When S on O's site in monoclinic ZrO2 (space group P21/c) (on the 4e site with 3 Zr + 1 O neighbours at a mean 2.21 Å) is calculated with G0W0 from r²SCAN + r²SCAN relaxation energies (remark: an unsure finite-size correction; the host's gap may be too narrow; not converged with the cell's size; not checked against measurements), the (+4/+6) transition level above the valence band is 1.06 eV.

We ran rev-vdW-DF2//r²SCAN+rVV10 on the reaction Hf* + F* + Si(CH3)3(OCH3)(g) → Hf(OCH3)* + SiF(CH3)3(g) at a top Hf atom (originally bonded to 6 F; already out on the surface, 6.3 Å from its lattice site) on fluorinated (-111) surface of monoclinic HfO₂ with 18.3 F atoms per nm² (after surface restructuring, in a cell of 1.31 nm²) (remark: not checked against measurements; includes a rearrangement of the surface; the surface has many rebuilt forms, and lower ones may exist; the surface is metastable, as it has a lower form) and found that its energy change on ligand uptake is -0.26 eV.

When the band of the C-C stretch of C bonded to two C and two Mo (mixed with the bend of CH bonded to two C and two Mo; C-C stretch of CH bonded to two C and Mo; one mode per cell) at the reacting site after the step C5H5* → C5H4* + H* (earlier: Cp is adsorbed alone) on Mo(110) with no preadsorbed species (cell area 1.1 nm²) is calculated with rev-vdW-DF2 (remark: not checked against measurements; the product may have lower forms), the surface-normal component of the infrared intensity per cell is 0.0 km/mol.

When a Lu–Lu defect pair (Lu_Hf–Lu_Hf) in monoclinic hafnium oxide (space group P2₁/c, monoclinic) (-1 charge state, S = 1/2, symmetry close to C1) is calculated with DD-PBE0 on HSE06 geometries (remark: this charge is never the stable one), the total spin population on the Hf atoms is -0.02 electrons, the total spin population on the Lu atoms is 0.00 electrons and the total spin population on the O atoms is 1.02 electrons.

When an O–Si defect pair (O_N–Si_N) in β-silicon nitride (charge -1, spin 1/2, on the N site with 3 Si at a mean 1.74 Å and the N site with 3 Si at a mean 1.74 Å, about C1 symmetry, nucleus: Si with 3 N at 1.74 to 1.78 Å and 1 Si at 2.19 Å, 4.72 Å from the atom with the most spin) is calculated with DD-PBE0 on HSE06 geometries, the atomic spin population (Voronoi partitioning) is 0.125 electrons.

We ran HSE06 ΔSCF on r²SCAN+rVV10 geometries on a surface N atom (bonded to 3 Ga, and to O of the adsorbate; 0.1 Å below the adsorbate-free surface's top heavy atom) beside intact adsorbed O2 on pristine GaN (10-10) facet (adsorbed at a surface density of 1.01 × 10¹⁴ per cm²) (remark: its lab check passed, but had no case like this) and found that its N 1s binding energy (referenced to the vacuum level of the adsorbate-free surface, calibrated to one measured line) is 403.24 eV and its ΔE_B(N 1s) relative to the substrate line is 1.45 eV.

When Fe on Al's site in wurtzite AlN (space group P63mc) (charge +2, 3 unpaired electrons, no free-carrier scattering, 1e20 defects/cm³) is calculated with r²SCAN + T-matrix and Boltzmann transport (remark: this method missed its lab check on dopants that give free carriers; the defect's scattering is probably a little low; leaves out scattering by the defect's spin or reorientation; rough, as its electronic state depends on the k-points; the force constants are rough), the mode-averaged phonon-defect scattering rate at ν = 2 THz is 2.6 ns⁻¹, the mode-averaged phonon-defect scattering rate at ν = 3 THz is 17 ns⁻¹, the mode-averaged phonon-defect scattering rate at ν = 4 THz is 68 ns⁻¹, the mode-averaged phonon-defect scattering rate at ν = 6 THz is 190 ns⁻¹, the mode-averaged phonon-defect scattering rate at ν = 8 THz is 120 ns⁻¹ and the mode-averaged phonon-defect scattering rate at ν = 12 THz is 180 ns⁻¹.

When the reaction Zr(MeCp)2* → Zr(cyclo[C(CH2)CHCHCHCH])(MeCp)* + H* on Si-terminated ZrSi2(021) (axes c < a < b) is calculated with harmonic transition-state theory on r²SCAN+rVV10//rev-vdW-DF2 (remark: the same calculation in rev-vdW-DF2 missed its lab check on barriers), the log10 k_fwd (s⁻¹) at 200 °C is -0.3, the log10 k_fwd (s⁻¹) at 300 °C is 1.8, the log10 k_fwd (s⁻¹) at 400 °C is 3.3 and the base-10 logarithm of the per-site reverse rate constant in s⁻¹ at 300 °C and unit coverages is -2.1.

When Be replacing Zn (Be_Zn) in indium gallium zinc oxide (space group R3m, rhombohedral) (modeled as ordered, uncharged defects at 1E20/cm³) is calculated with HSE06 (partly with r²SCAN force constants) + T-matrix and Boltzmann transport (remark: the same calculation in r2SCAN missed its lab check; the real, disordered material conducts heat much less well), the κ_ph(300 K) along c is 16.7 W/(m·K).

We ran DFT-r2SCAN on Cd-site-doped CdTe (F-43m) with 9.0×10²⁰ Li atoms per cm³ (6.25% of that sublattice) (periodic impurity array (q = 0), undoped r2SCAN+rVV10 latt. params., w/o SOC) (remark: the same calculation in HSE06 missed its lab check) and found that its calculated band-gap change ΔE_g for jellium hole doping of the pure host to the same carrier concentration is 0.028 eV, its optical gap widening in a charged cell of the undoped host with as many holes and a uniform negative background is 0.413 eV, its m*_h,opt of the undoped host at matched carrier density with jellium compensation is 0.644 m0 and its bare plasma energy of the undoped host with the same number of holes in jellium is 1.39 eV.

We ran r²SCAN ΔSCF on a metal with a share of the trapped electrons at interstitial H (charge -1; with two electrons trapped on metals) in amorphous indium-zinc oxide (1:5 In:Zn) (remark: not checked against measurements; a learned potential made the glass; most sites may ionize in a larger cell; some sites include a lasting rearrangement of the glass; most sites are probably less stable than at charge +1) and found that its 1σ scatter in ΔE_B(Zn 2p) over 30 sites where the atom is Zn is 0.28 eV.

When an O atom (bonded to 2 In and 1 Ga; 3.94 Å from the defect) at interstitial H (charge +1; as a hydroxyl; nearest metals Ga at 2.2 Å, Zn at 2.4 Å, Ga at 2.7 Å, In at 2.8 Å and In at 2.9 Å) in amorphous In-Ga-Zn oxide (In:Ga:Zn = 1:4:1) is calculated with DFT-r2SCAN (remark: such values missed their lab check; a learned potential made the glass), the ¹⁷O quadrupole coupling constant (C_Q) is 5.94 MHz and the EFG asymmetry parameter η is 0.13.

We ran r²SCAN+rVV10 on an isolated slab of 6 cation layers cleaved from bulk rutile TiO₂ (P42/mnm) along the (110) plane (2×1, bare, 1 Be for Ti and 1 O vacancy per cell (38 Å²), dopants in the cation layer just beneath the outermost one) (remark: not checked against measurements) and found that its effective coordination number averaged over Be sites is 2.9, its mean Be–ligand bond length is 1.551 angstrom, its average net Bader charge per Be atom is 1.73 e, its d_min(Be–V_O) is 2.54 angstrom and its average change in bond vectors far from the dopants is 0.01 angstrom.

We ran DFT-r2SCAN on interstitial B paired with Cu substituting for Ru in ruthenium (space group P6₃/mmc, hexagonal) (96-site supercell, pair separation 3.31 Å, 3 common host neighbors, B coordinated by 6 Ru) and found that its change in total relaxation volume on association of the two defects is -0.1 Å^3, its greatest distance moved by a host atom is 0.14 angstrom, its Bader charge on Cu is 0.07 e, its shortest Cu-Ru interatomic distance is 2.64 angstrom, its displacement of Cu from the ideal lattice site is 0.03 angstrom and its Bader charge on B is -0.05 e.

When Au diffusion via vacancies in Ti₂CN (space group I4₁/amd, tetragonal) (ordered compound, not a random alloy, X_Ti–V_Ti pair (X = migrating atom)) is calculated with PBEsol on r²SCAN geometries (remark: not checked against measurements; activation energies built on it missed their lab check), the migration barrier E_m (∥ [010]) is 3.29 eV, the E_m (3D), upper bound is 3.48 eV and the highest saddle-point energy for solute jumps, relative to the most stable solute–vacancy pair is 1.98 eV.

We ran rev-vdW-DF2 on the splitting of surface-bound NiCl₂ into adsorbed NiCl and one chlorine adatom on the silicon-terminated (111) face of NiSi₂ precovered with 15.6 nickel atoms per square nanometer (surface cell area 1.15 nm²) (remark: this method puts whole depositions too far uphill) and found that its ΔE_r (each adsorbed species calculated separately) is 0.33 eV.

We ran transition-state theory on r²SCAN+rVV10 with rev-vdW-DF2's prefactor on Zn/β-Mo₂N(001) (single adatom, clean surface) (remark: this method missed its lab check on barriers; the slab's magnetism may be an artefact) and found that its hopping rate per path in the second easiest direction at 25 °C is 0.011 s⁻¹, its hopping rate per path in the second easiest direction at 100 °C is 12 s⁻¹, its hopping rate per path in the second easiest direction at 250 °C is 39000 s⁻¹ and its hopping rate per path in the second easiest direction at 400 °C is 3.4e+06 s⁻¹.

We ran TASK on r²SCAN geometries on Ga-site-doped GaP (F-43m) with 7.7×10²⁰ Cd atoms per cm³ (3.12% of that sublattice) (regularly spaced neutral dopants, constrained to the pristine r2SCAN cell, no SO coupling) (remark: the same calculation in HSE06 missed its lab check) and found that its calculated change in E_g with doping (host-like valence edge to host-like conduction edge) is -0.075 eV.

When a shorted capacitor of wurtzite AlN (0001) on Pt(111) and under Ti-ended TiN(111) (8 cation planes thick, fcc Pt and rock-salt TiN strained to fit the film, abrupt single-domain model) is calculated with PBEsol on r²SCAN+rVV10 geometries (remark: not checked against measurements; an electrode reconstructed; such voltages were far off in lab checks, mostly with the wrong sign), the built-in potential V_bi (n-type Schottky barrier at the top electrode minus that at the bottom, at D = 0) is -0.97 V.

When HF-driven scission of the Ge–O bond of Ge(GeH₃)₃–OGeH₃, a cluster model of native germanium oxide, in aqueous solution (3 extra explicit H2O, [etchant] = 1 M, associative pathway) is calculated with ωB97M-V/C-PCM//B3LYP-D4 (remark: this method missed its lab check; rough, as its top isn't a saddle), the Gibbs free energy barrier at 25 °C (largest rise from the reactants or any preceding minimum) is 107.7 kJ/mol and the log10 of the Eyring rate constant per bond (s⁻¹) at 25 °C and 1 M etchant is -6.1.

When Mn at the coincidence interface of Ir(111) with bcc Ta(110) (one solute atom per 0.77 nm², matched at 6:5 surface cells, rotated by 19.5°, Ta strained by 0.8% and -1.3%) is calculated with DFT-r2SCAN (remark: this method missed its lab check; an idealized interface, with no sites tried inside the Ta; the conductor would break within itself first), the Rice-Wang strengthening energy per solute atom (positive = strengthening, negative = embrittling), solute remaining on the Ir surface is -0.24 eV and the ΔW_sep per unit area, solute staying with the Ir slab on separation is -0.05 J/m^2.

We ran r²SCAN+rVV10 on a C atom (bonded to 3 H and In, and to Ta of the surface; one of 2 alike) of intact adsorbed InMe3 on bare cubic TaN(100), distorted (coverage 0.65 per nm²) (remark: the thin slab distorts; the surface is metastable, as it has a lower form; at best metastable, as a reacted form is lower) and found that its shortest C–H bond length is 1.09 angstrom, its longest C–H bond is 1.10 angstrom, its internuclear distance of the carbon-indium bond is 2.23 angstrom, its carbon–tantalum bond distance to the surface is 2.67 angstrom and its vertical position with respect to the top non-H surface atom prior to adsorption is 2.0 angstrom.

When the solute element In at the (111)-oriented free surface of iridium (space group Fm-3m, cubic) (unreconstructed stepped (332) surface, 12.5 Å wide terraces, close-packed B steps with triangular microfacets, one step-edge Ir replaced by In every 8.1 Å along the edge) is calculated with DFT-PBEsol (remark: converged only to about 0.04 eV), the ΔΦ relative to the clean surface is -0.17 eV.

We ran DD-PBE0 on HSE06 geometries on an Au–Sb defect pair (Au_Si–Sb_Si) in diamond cubic silicon (space group Fd-3m, cubic) (charge 0, spin 1, about C3v symmetry, nucleus: Au with 3 Si at 2.39 to 2.40 Å and 1 Sb at 2.62 Å, part of the defect and with the most spin) (remark: transition-metal guests' couplings missed their lab check; the ground state is unsure; the orbital term is left out, and may be large) and found that its isotropic hyperfine parameter a for ¹⁹⁷Au is -34.7 MHz and its b(¹⁹⁷Au) (A_∥ = A_iso + 2b) is -10.0 MHz.